| Crystal | Symmetry | System | Functional | Remark | Result |
|---|---|---|---|---|---|
| ZrGeO4 | P4/nbm | -1% biaxial strain in the (001) plane | PBEsol | doubtful | hole mass (harmonic mean over directions) 4.531 m_e |
| Hf2ZrN | Cmmm | - | HSE12s | - | density of states within about 0.2 eV of the Fermi level 0.341 states/eV per atom; mean Fermi velocity 4.833 10⁵ m/s; shear modulus (Hill average) 84.26 GPa; Young's modulus (Hill average) 212.4 GPa; Poisson's ratio (Hill average) 0.260; longitudinal speed of sound in a polycrystal 4.901 km/s |
| Ba5SrLa2In8 | I4/mmm | -1% biaxial strain in the (100) plane | vdW-DF | - | calculated band gap 0.0 eV |
| Pb3 Sn1 Te4 | Cmmm | - | MACE-MPA-0 (machine-learned potential) | - | bulk modulus 38 GPa |
| Cd1 Hg3 S2 Te3 Zn1 | Pm | (001) biaxial strain, ε = -1% | PBEsol | - | volume 29 Å³/atom |
| Cd1 K1 Rb1 Te1 | F-43m | - | PET-MAD-S 1.6 (machine-learned potential) | - | volume 39 Å³/atom |
| Ba3 O1 | Cmme | - | r2SCAN | - | lattice constant a 6.399 Å; lattice constant b 20.87 Å; lattice constant c 6.697 Å; density 3.178 g/cm³; mean distance to the nearest neighbour 3.017 Å |
| C4Cl3CoO4Ge | R3 | at 0.5 GPa | HSE06+D3(BJ) | without LO-TO splitting | top optical phonon 2234 cm-1 |
| tetradymite-type Bi2Se2Te | - | +2.4% strain applied along the [0001] axis | HSE06+D3 | - | mean transverse strain -0.279 % |
| B4 C1 Cl6 O1 | R3m | pressure: 1.5 GPa | MS-B86bl | doubtful | mean electron mass 2.11 m_e |
| Ag2 Al1 La1 Pb1 | I4_1/amd | - | r2SCAN | doubtful | energy relative to the P4/mmm order -23.49 meV/atom |
| Cd1 Ge1 I1 La1 | R-3m | - | r2SCAN+D3(BJ) | - | calculated band gap 1.0 eV |
| Pb5S2SeTe2 | I4mm | +2% biaxial strain in the (110) plane | PBEsol | - | mean electron mass 0.40 m_e |
| Cr1 Li1 Se2 | R-3m | - | LDA | - | largest spin moment on one atom 2.919 μB |
| Ir1 Rh3 Zr2 | R-3m | - | PBEsol | - | calculated band gap 0.0 eV |
| Ni3 Pd3 Pt2 | Pmmm | - | LDA | - | density of states within about 0.2 eV of the Fermi level 1.679 states/eV per atom; spin polarisation near the Fermi level -49.48 %; largest spin moment on one atom 0.701 μB |